- IrNiCu (P3m1, No. 156): PET-OMat-S (machine-learned potential) enthalpy of formation 0.07 eV per atom
- Li$_3$Cd (Fm$\bar{3}$m, No. 225), +0.75% uniaxial strain along [111]: PET-OMAD-S (machine-learned potential) E$_{strained}$ − E$_{unstrained}$ 0.128 meV/atom, tension-positive uniaxial stress 0.321 GPa